Computed values

According to r²SCAN+rVV10, a C atom (in C8H10O2Ru; bonded to 3 H and C; one of 2 alike) of the adsorbed product of the step Ru(dmbd)(CO)3 → Ru(dmbd)(CO)2* + CO* (dmbd = 2,3-dimethylbutadiene) on bare W(110) slab (coverage 0.88 per nm²) (remark: the product may have lower forms) has a smallest bonded C–H distance of 1.09 Å, a largest bonded C–H distance of 1.10 Å, a r(C-C) of 1.50 Å and a height z (z = 0 at the top heavy atom of the adsorbate-free surface) of 3.7 Å.
At the LC-ωPBE-D3(BJ)/SMD//B3LYP-D4 level, combined attack by H₃PO₄(aq) and H₃O⁺(aq) on the SiON model cluster Si(NH₂)₃-OSiH₃ with rupture of the Si–O bond (3 further explicit waters, etchant at 1 mol/L, its parts already together, associative path) (remark: this method missed its lab check) shows a ΔG of the reactant complex vs. separated reactants (25 °C) of -28.8 kJ/mol, a free energy of the Si–O bond-forming transition state TS1 relative to the isolated reactants at 25 °C of -10.4 kJ/mol, a G_rel of the 1st intermediate (adduct, T = 25 °C, referenced to separated reactants) of -110.6 kJ/mol, a Gibbs energy ΔG at 25 °C of transition state 2 (2 hydrogen transfers) referenced to infinitely separated reactants of -86.8 kJ/mol, a G(INT2, adduct) − G(separated reactants) at 25 °C of -95.1 kJ/mol and a ΔG‡ of TS3 for Si–O formation with H transfer at 25 °C, measured from the separated reactants of -82.7 kJ/mol.
At the r²SCAN with a full core hole level, an O atom (of a hydroxyl; neighbours Zn at 2.08 Å (which has 4 O), Zn at 2.11 Å (4 O), In at 2.13 Å (5 O); H at 0.988 Å; 0.99 Å from the defect) at interstitial H (charge +1; as a hydroxyl; nearest metals Zn at 2.4 Å, Zn at 2.6 Å, Ga at 2.6 Å, In at 2.8 Å and Ga at 2.8 Å) in amorphous In-Ga-Zn oxide (In:Ga:Zn = 1:1:2) (1 eV broadening, energy scale calibrated to ZnO's measured peak) (remark: not checked against measurements; a learned potential made the glass) shows an O K-edge XAS cross section at the maximum of the sole peak of 1.55 Mb.
At the r²SCAN+rVV10 level, the reaction H2(g) + Cl* → H* + HCl(g) (exchange with a surface group; the molecule's H atom bonds to the surface group's Cl atom, and the rest of the molecule stays on the surface) at a surface Ga atom on otherwise adsorbate-free GaSb(110) surface (a neighbouring Sb bears H, 1.58 nm² cell) (remark: not checked against measurements) shows an adsorption energy prior to reaction, negative for binding of -0.09 eV, an E_rxn (separated products vs. separated reactants) of 1.16 eV, an E_rxn with the gaseous product still adsorbed, relative to the separated reactants of 0.64 eV and an E_des of the gaseous product of 0.52 eV.
According to RPBE//rev-vdW-DF2, the elementary step Si₂H₆* → SiH₃SiH₂* + H* on the Si termination of tetragonal WSi₂(112) at 12.9 nm⁻² O precoverage (1.24 nm² cell) (remark: the surface itself rearranges; may include a further rebuilding of the surface; it binds differently on the clean surface) has a ΔETS relative to the clean surface (gas-phase reference for both) of 0.94 eV.
According to RPBE, the Σ9 (221) symmetric tilt boundary about [11̄0] in fcc Cu, with Sb on a Cu site (one Sb atom per 0.39 nm² of boundary, pulled along its normal at 0 K with the lateral lattice held, 80-site bicrystal 5.1 Å across at its narrowest with boundaries 12 Å apart) (remark: not checked against measurements) has a relative difference in ideal tensile strength (segregated minus clean boundary) of -14.8 %.
According to LAK on r²SCAN geometries, an O atom (bonded to 4 In at 2.04 to 2.24 Å) in non-crystalline In–Ga–Zn oxide with [In]:[Ga]:[Zn] = 10:1:1 (defect-free, quenched sample 6) (remark: such values missed their lab check; a learned potential made the glass) has a ¹⁷O quadrupolar coupling constant C_Q of -1.22 MHz.
According to DFT-r2SCAN, a Ga atom (bonded to 4 O; 2.97 Å from the defect) at interstitial H (charge -1; as H on metal; nearest metals Ga at 1.6 Å, Zn at 1.9 Å, Ga at 3.0 Å, Ga at 3.2 Å and Ga at 3.2 Å) in a-GaZnO (Ga:Zn = 5:1) (remark: such values missed their lab check; a learned potential made the glass; usually not the lowest form at this charge) has a ⁷¹Ga quadrupolar coupling constant C_Q of -11.6 MHz and an EFG asymmetry parameter η of 0.88.
At the r²SCAN with semicore states level, an O atom (bonded to 2 Ga and 1 Zn at 1.86 to 1.96 Å) (the lower in coupling of 2 such) in a-GaZnO (Ga:Zn = 1:2) (defect-free, quenched sample 5) (remark: such values missed their lab check; a learned potential made the glass) shows a ¹⁷O quadrupolar coupling constant C_Q of 4.86 MHz.
At the HSE06 on r²SCAN geometries level, an O atom (bonded to 1 In and 2 Ga; 3.09 Å from the defect) at an O vacancy (charge +2; the missing O was bonded to 2 In, 1 Ga and 1 Zn; nearest metals Ga at 2.1 Å, In at 2.3 Å, Zn at 2.6 Å, In at 3.1 Å and Zn at 3.3 Å) in amorphous In-Ga-Zn oxide (In:Ga:Zn = 1:2:1) (remark: such values missed their lab check; a learned potential made the glass) shows a ¹⁷O quadrupolar coupling constant C_Q of 4.68 MHz.
At the RPBE//r²SCAN+rVV10 level, the reaction Al* + 3 F* + 3 Zn(C2H5)2(g) → Al vacancy + Al(C2H5)3(g) + 3 ZnF(C2H5)(g) at a top Al atom (originally bonded to 6 F) on α-AlF3(01-12) at its sixfold site (1.92 nm² cell) (remark: r2SCAN+rVV10 missed its lab check on which materials etch) shows an energy of the overall reaction per atom removed of 5.47 eV.
According to PBE0-D3(BJ)//ωB97X-D3(BJ), the gas-phase ligand exchange Ti(N(CH3)2)2Cl2 + AlH3 → TiH(N(CH3)2)2Cl + AlH2Cl (remark: not checked against measurements) has a ΔHr(T = 298 K) of 31.8 kJ/mol.
According to harmonic transition-state theory on optB88-vdW//rev-vdW-DF2, Ir(CH₂CHCH₂)₃(ads) → Ir(CH₂CHCH₂)₂(CH₂CCH₂)(ads) + H(ads) on Ir(111) at a CO precoverage of 5.6 nm⁻² (1.61 nm² cell) (remark: the same calculation in rev-vdW-DF2 missed its lab check on clean surfaces' barriers; the barrier may be too low, as DFT didn't follow the whole path; any barrier to entering the layer is left out; may be too fast, as any rise to the separated fragments isn't counted) has a log₁₀ of the reaction probability per gas-surface collision at 300 °C, without blocking by the layer of 0.0.
At the DFT-r2SCAN level, a Zn atom (bonded to 4 O; 2.28 Å from the defect) at interstitial H (charge -1; as a hydroxyl; nearest metals Zn at 2.3 Å, Zn at 2.4 Å, Ga at 2.5 Å, Ga at 2.6 Å and Zn at 2.7 Å) in amorphous In-Ga-Zn oxide (In:Ga:Zn = 2:3:1) (remark: such values missed their lab check; a learned potential made the glass; metals trap two of the electrons, and in HSE06 such forms are almost never as stable as charge +1) shows a C_Q(⁶⁷Zn) of -14.6 MHz and an EFG asymmetry parameter η of 0.26.
At the DFT-r2SCAN level, a P–F defect pair (P_{Si}–F_{O}) in tetragonal Hf1 O4 Si1 (space group No. 141) (in its lowest form at each charge) (remark: not checked against measurements) shows an Ω_rel at q = 0 of 2.1 Å^3, a formation energy sensitivity to equibiaxial tensile strain in the (001) plane for the defect with charge 0, ∂E_form/∂ε of 12 meV/%, a strain derivative of the defect formation energy for uniaxial stress along [100] (tensile strain positive), charge state 0, minimum over defect orientations of -7 meV/% and a rate of change of the formation energy with uniaxial-stress tensile strain along [100], q = 0, highest value over orientations of 19 meV/%.
According to PBE0-D3(BJ)/SMD//B3LYP-D4, the aqueous cleavage of the Si-Sb bond of SiH2(OH)-SbH2 (a cluster model of antimony-doped silicon) by NH2O⁻ (3 further explicit waters, etchant at 1 mol/L, associative path) (remark: this method missed its lab check) has a relative Gibbs energy of the post-reaction complex (25 °C, separated reactants as zero) of -66.2 kJ/mol.
According to B3LYP-D4/C-PCM, rupture of the silicon–carbon bond of the low-k organosilicate model compound Si(OSiH₃)(OH)₂-CH₃ by H₃PO₄ in an aqueous medium (3 further explicit waters, etchant at 1 mol/L, direct path with no adduct) (remark: this method missed its lab check; a lower path may exist) has a Gibbs free energy rise ΔG (25 °C, between the two barrier-defining points of ωB97M-V) of 197.2 kJ/mol.
According to DFT-r2SCAN, a vacancy–O defect pair (V_{Ga}–O_{P}) in Ga1 P1 (charge 0, C3v symmetry) has a ⟨d(O–Ga)⟩ (defect O, 3 neighbors, 64-site cell, 1 k-point) of 1.994 Å and a net μ_spin of 2 μ_B.
At the RPBE level, Zn at the coincidence interface of Mo(110) with Ru(0001) (one solute atom per 1.05 nm², matched at 15:16 surface cells, rotated by 24.7°, Ru strained by 3% and 0.9%) (remark: not checked against measurements; an idealized interface, with no sites tried inside the Ru) shows an E_seg at the most favorable segregation site, relative to a substitutional site in bulk Mo (negative if bound) of -0.45 eV.
At the DFT-r2SCAN level, an excess Pt atom in non-crystalline HfO₂ (charge +3, mean over cells' lowest sites) (remark: this method missed its lab check; a learned potential made the glass) shows a NN distance around Pt of 1.97 Å.
According to DFT-HSE06, Y on C's site in C (space group Fd-3m) (charge +2, spin 3/2, about C3v symmetry, nucleus: Y with 12 C at 2.00 to 2.61 Å, part of the defect, 2.0 Å from the atom with the most spin) (remark: hardly checked against measurements for such a metal; the ground state is unsure; the orbital term is left out, and may be large; the isotropic part lacks core polarization) has a ⁸⁹Y isotropic hyperfine coupling constant of -188 MHz and an anisotropic ⁸⁹Y hyperfine parameter b (A∥ = a + 2b) of 4.45 MHz.
According to rev-vdW-DF2//r²SCAN+rVV10, initially bare Al(100), after adsorbing 12.6 N per nm² (1.27 nm² cell) (remark: a rebuilt layer, which a real surface needn't reach; r2SCAN+rVV10 missed its lab check on level shifts) has a work function Φ of 3.77 eV and a work function shift with respect to the unmodified surface of -0.67 eV.
According to r²SCAN ΔSCF on r²SCAN+rVV10 geometries, a Cl atom (no bond to the surface; accepting 3 H bonds from O) of reacted SiCl4 (split into Cl3Si (on Hf and O) and Cl (with no bond to the surface)) on (1̄11) face of monoclinic-phase HfO₂ hydroxylated to 2.3 terminal and 2.3 bridging OH nm⁻² with 2.3 coadsorbed H₂O nm⁻² (coverage 0.76 per nm²) (remark: not checked against measurements; other products may be lower) has a Cl 2p3/2 binding energy shift relative to Cl bonded to Si in gas-phase SiCl₄ of -4.49 eV, a ΔBE_initial(Cl 2p3/2) vs. Cl bonded to Si in SiCl₄(g) of -3.24 eV and a final-state effect on the Cl 2p3/2 core-electron binding energy shift from Cl bonded to Si in gaseous SiCl₄ of -1.25 eV.
At the DFT-PBEsol level, the band of the symmetric Si-O stretch of OH bonded to Si (one mode per cell) at the reacting site before the step O-H* + (O)2Hf(C5H5)(NMe2)* → (O)3Hf(C5H5)* + HNMe2 (earlier: HfCp(NMe2)3 binds at O-H and loses NMe2 as HNMe2, then the grafted group loses NMe2 as HNMe2 to another O-H) on amorphous SiO₂ surface carrying 4.1 × 10¹⁴ OH/cm² (1.5 nm² cell) (remark: one small patch, and a learned potential made the glass) shows a mean length of the bonds involved in the stretch of 1.640 Å.
According to HSE06 + one-dimensional multiphonon theory, a vacancy–S defect pair (V_{O}–S_{O}) in O1 Zn1 (net spin 0 μB at charge +2 and 1 μB at charge +1, in a metastable form at charge +1) (remark: one charge is never the lowest (negative U); such values missed their lab check badly, and real capture can be far faster) has a hole capture cross-section σp at 300 K via direct multiphonon emission, defect charge q = +1 before capture of 7.9e-21 cm², a hole capture cross-section σp at 150 K via direct multiphonon emission, defect charge q = +1 before capture of 1.9e-22 cm², a hole capture cross-section σp at 450 K via direct multiphonon emission, defect charge q = +1 before capture of 4.9e-20 cm², a hole capture coefficient Cp at 300 K by direct multiphonon capture, initial charge state +1 of 7.1e-14 cm³/s and an activation energy of the hole capture cross section near 300 K for charge state +1 of 0.13 eV.
At the r²SCAN on HSE06 geometries level, a Zn–Sn defect pair (Zn_{In}–Sn_{In}) in bixbyite In₂O₃ (space group No. 206) (charge +1, spin 1/2, on the In site with 6 O at a mean 2.19 Å and the In site with 6 O at a mean 2.19 Å, about C1 symmetry, nucleus: Sn with 6 O at 2.06 to 2.14 Å, part of the defect, 5.67 Å from the atom with the most spin) (remark: a lower, rearranged state exists; the isotropic part lacks core polarization) shows an isotropic ¹¹⁹Sn hyperfine coupling constant A_iso of 5.53 MHz and an anisotropic part (A∥ − a)/2 of the ¹¹⁹Sn hyperfine interaction of -0.12 MHz.
According to CCSD(T)//ωB97X-D3(BJ), the gas-phase dissociative electron attachment e⁻ + GeCl3(NMe2) → GeCl2(NMe2) + Cl⁻ (remark: not checked against measurements) has a thermodynamic energy threshold E_thr at 0 K of 0.32 eV.
At the CCSD(T)//ωB97X-D3(BJ) level, the gas-phase dissociation ScCl3(OMe2) → ScCl3 + Me2O (remark: not checked against measurements) shows an energy required to break the bond at T = 0 K of 1.66 eV.
At the PBEsol with a finer k-mesh on r²SCAN+rVV10 geometries level, a ferroelectric o-phase (Pca21) ZrO₂ (001) layer between two grounded N-terminated ZrN (111) contacts (8 cation planes thick, rock-salt ZrN strained to fit the film, single domain, polarization counted from cubic fluorite) (remark: the same calculation in HSE06 missed its lab check; the electrode is strained by up to 6.2%; an electrode reconstructed; an interface reacted) shows an electron barrier Φe at the interface with negative bound polarization charge of 1.85 eV, a conduction-band offset from the electrode Fermi level (P toward the interface) of 1.27 eV, a hole injection barrier at the electrode from which the polarization points away of 2.05 eV and a Φp (P pointing toward the interface) of 2.63 eV.
At the DFT-HSE06 level, a Se atom occupying an O lattice site (Se_{O}) in Hf1 O4 Zr1 (space group No. 2) (an ordered alloy, on the 2i site with 1 Hf + 2 Zr + 1 O neighbours at a mean 2.20 Å) (remark: this charge state isn't settled) shows a shortest Se–O bond length, q = +6 of 1.72 Å, an off-center distance of the Se dopant, charge state +6 of 1.84 Å, a shortest Se–O bond length, q = +4 of 1.78 Å, an off-center distance of the Se dopant, charge state +4 of 1.85 Å, a shortest Se–O bond length, q = +2 of 1.97 Å and an off-center distance of the Se dopant, charge state +2 of 1.49 Å.
According to r²SCAN+rVV10//rev-vdW-DF2, the surface reaction CH₃CH₂I_ads → CH₂CH₂I_ads + H_ads on Mo(110) with 10.7 × 10¹⁴ cm⁻² of preadsorbed O (1.12 nm² cell) (remark: the same calculation in rev-vdW-DF2 missed its lab check on clean surfaces' barriers; the layer has a lower arrangement that the search missed; the barrier may be too high, as the path starts above the reactants' lowest state; the layer rearranges into a higher form than its reference, and a lower one may exist; further bonds break past the saddle) has a forward activation barrier from the adsorbed reactant of 1.18 eV.
At the LAK on r²SCAN geometries level, an O atom (bonded to 3 In; 3.10 Å from the defect) at an O vacancy holding one H (charge +1; as H on metal; the missing O was bonded to 4 In; nearest metals In at 2.1 Å, In at 2.3 Å, In at 2.5 Å, In at 2.6 Å and Ga at 3.3 Å) in non-crystalline In–Ga–Zn oxide with [In]:[Ga]:[Zn] = 4:1:1 (remark: such values missed their lab check; a learned potential made the glass) shows a ¹⁷O quadrupolar coupling constant C_Q of 5.57 MHz.